Calculated properties

At the DFT-LDA level, Cs2Ge2I2ClBr3 in P1, triclinic shows a ΔE_f of -1.3 eV/atom. At the DFT (PBE) level, ordered Ge0.375Si0.625 in Cm, monoclinic shows a ΔE_f of 0.1 eV/atom.